DFT results

Compound  Symmetry  Method  Electronic density of states near the Fermi level (within about 0.2 eV) [states/eV per atom]
Pb₄Si₃C  P3m1  r2SCAN  0.220